Computed values

1. bare β-Si3N4(10-10), surface Si atom (bonded to 3 N, and to Br of the adsorbate; 0.4 Å above the adsorbate-free surface's top heavy atom) beside reacted HBr (split into Br (on Si) and H (on N)), coverage 0.76 per nm²: HSE06 ΔSCF on r2SCAN+rVV10 geometries (remark: its lab check passed, but had no case like this; other products may be lower) Si 2p3/2 core ionization energy (relative to the vacuum level of the surface with no adsorbate, calibrated using one experimental peak) 108.08 eV, XPS chemical shift of Si 2p3/2 from the substrate component 0.65 eV
2. hydroxylated α-cristobalite SiO₂(101) (single silanols, 4.9 OH/nm²), Si atom (in Cl2Si; bonded to 2 Cl, and to 2 O of the surface) of the adsorbed product of the step O-H* + O-SiCl3* → (O)2SiCl2* + HCl (earlier: SiCl4 binds at O-H and loses Cl as HCl), at a coverage of 0.61/nm²: HSE06 ΔSCF on r2SCAN+rVV10 geometries (remark: its lab check passed, but had no case like this; the product may have lower forms) Si 2p3/2 core ionization energy (relative to the vacuum level of the surface with no adsorbate, calibrated using one experimental peak) 109.72 eV, XPS chemical shift of Si 2p3/2 from the substrate component 1.03 eV
3. H/Si(100)-(2×1) (1 ML, one H per dimer atom), surface Si atom (bonded to H and 3 Si; 1.4 Å below the adsorbate-free surface's top heavy atom) beside intact adsorbed MoOCl4, at a coverage of 0.85/nm²: HSE06 ΔSCF on r2SCAN+rVV10 geometries (remark: its lab check passed, but had no case like this; partly dissociated, with a bond stretched by over 18%; at best metastable, as a reacted form is lower; a bond of the surface opens) Si 2p3/2 core ionization energy (relative to the vacuum level of the surface with no adsorbate, calibrated using one experimental peak) 104.08 eV, XPS chemical shift of Si 2p3/2 from the substrate component 0.17 eV